Simulation summary

* the product complex of the gas-phase protolysis Ti(CH3CH(CH3)O)4 + HCOOH → Ti(CH3CH(CH3)O)3(HCOO) + CH3CH(CH3)OH, singlet: ωB97X-D3(BJ) entropy difference ΔS vs. free reactants (298 K, 1 bar) -176.4 J/(mol K), overall charge on the first reactant's atoms by Hirshfeld (stockholder) partitioning 0.14 e
* bare NiSi(010), in the setting Pnma, whose b is the shortest axis, B atom (bonded to 3 H, and to Si and 2 Ni of the surface) of intact adsorbed BH3, coverage 0.89 per nm²: PBEsol ΔSCF on r2SCAN+rVV10 geometries (remark: its lab check passed, but had no case like this; the thin slab distorts; the surface is metastable, as it has a lower form) BE(B 1s) relative to the Fermi edge with single-line experimental calibration 188.94 eV